Computed values

PBE gives rhombohedral Li2TaNbO6 [R3, #146] an energy of mixing from LiNbO3 and LiTaO3 in the R3c structure of 3.136 meV/atom.